At the DFT (r2SCAN) level, SrBiO$_2$(NO$_3$) (space group No. 8) (remark: signs depend on the cell's orientation) shows a Pockels coefficient (r53) of 0.37 pm/V, a Pockels coefficient (r51) of -0.36 pm/V, a Pockels coefficient (r31) of 0.24 pm/V and a Pockels coefficient (r11) of -0.04 pm/V.